DFT results

When Mg3AgGa4 in Immm is calculated with r²SCAN, the electronic DOS at the Fermi energy is 0.29 per eV per atom.
When YAg3Zn8 in P3m1 is calculated with r²SCAN, the electronic DOS at the Fermi energy is 0.38 per eV per atom.
When Zr3RhPt2Zn3 in P-62m is calculated with r²SCAN, the electronic DOS at the Fermi energy is 0.62 per eV per atom.
We ran r²SCAN on Pd5AgGe2 in Immm and found that its electronic DOS at the Fermi energy is 0.34 per eV per atom.
We ran r²SCAN on MgAgP in P6_3/mmc and found that its electronic DOS at the Fermi energy is 0.014 per eV per atom.
When Ag3BrF5 in C2/m is calculated with r²SCAN, the electronic DOS at the Fermi energy is 0.25 per eV per atom.
We ran r2SCAN+rVV10 on NpSbTe in P4/nmm and found that its electronic DOS at the Fermi energy is 0.15 per eV per atom.
When Ce2TaWN6 in P21/c is calculated with r²SCAN, the electronic DOS at the Fermi energy is 0.37 per eV per atom.
We ran r²SCAN on MgHf2Cu2 in P4/mbm and found that its electronic DOS at the Fermi energy is 0.69 per eV per atom.
We ran r²SCAN on PdCu2Zn in I-4m2 and found that its electronic DOS at the Fermi energy is 0.25 per eV per atom.
We ran r2SCAN+rVV10 on VS2 in R-3m and found that its electronic DOS at the Fermi energy is 0.16 per eV per atom.
We ran r²SCAN on YbSn in P4/mmm and found that its electronic DOS at the Fermi energy is 0.61 per eV per atom.